First-principles data

## SrMgAg2Ga2, slab model of the (10-10) surface, thickness ~12 Å, Hg replacing the outermost Ag atoms
PBEsol+D3(BJ) results
workfunction: 4.23 eV

## BaMg3 [P63/mmc], (10-11)-oriented surface, slab thickness = 8.2 Å
r2SCAN+rVV10 results
workfunction: 2.97 eV

## YFeAl4 [Pmma], (001)-oriented surface, slab thickness = 6.7 Å
PBEsol results
workfunction: 3.75 eV

## Ti6IrCo [I4/mmm], (100) surface, 6.4 Å film
PBEsol results
workfunction: 4.13 eV

## YSc2Pd3 [P4/mmm], (110)-oriented surface, slab thickness = 9.4 Å
HSEsol results
workfunction: 3.38 eV

## YMnPdSi2, slab model of the (100) surface, ~8 Å thick
r²SCAN results
remark: doubtful
workfunction: 4.25 eV

## TaCu2Zn3 [P4/mmm], (110)-oriented surface, slab thickness = 4.0 Å
r2SCAN+SOC results
workfunction: 4.37 eV

## Zr6C2N, slab model of the (101) surface, thickness ≈ 10 Å, indexed as {301} in the underlying tetragonal cell
PBEsol results
workfunction: 3.25 eV

## Pt4Ni5 [C2/m], (110)-oriented surface, slab thickness = 10.0 Å
HSE06 results
workfunction: 4.63 eV

## PdNiAu6 [I4/mmm], (100)-oriented surface, slab thickness = 4.0 Å
HISS results
workfunction: 5.16 eV

## PdAg4Sn, slab model of the (100) surface, about 9 Å thick, orientation given in the ordered crystal's axes, with copper in place of the outermost silver
r²SCAN results
workfunction: 4.68 eV

## HfCuSi2 [P4/nmm], (100)-oriented surface, slab thickness = 3.7 Å
LDA results
workfunction: 4.27 eV